crystal & system & method & remark & result \\
\hline
amorphous HfO2 with 6.7 OH per nm² & reaction MoCl5 → MoCl4* + Cl* at a full inhibitor layer of acetic acid (bound by AcOH + OH* → C2H3O2* + H2O; 6.7 per nm²), 1.19 nm² cell & r2SCAN+rVV10 & not checked against measurements; from a constrained structure, not a true saddle; one patch of a glass that a learned potential made & apparent activation energy relative to the separated reactants 3.69 eV; energy barrier with respect to the adsorbed state 5.05 eV; shift of the transition-state energy by the inhibitor, inhibited less uninhibited surface, each at its best site 6.26 eV \\
amorphous InGaZnO4 & Ga atom (bonded to 4 O; 3.51 Å from the defect) at an O vacancy (charge +2; the missing O was bonded to 1 Ga and 2 Zn; nearest metals Zn at 2.6 Å, Zn at 2.8 Å, Zn at 2.9 Å, Ga at 2.9 Å and Ga at 3.5 Å) & HSE06 on r2SCAN geometries & such values missed their lab check; a learned potential made the glass; the sign means little, as η is near 1 & quadrupole interaction constant C_Q of the ⁷¹Ga nucleus -23.2 MHz \\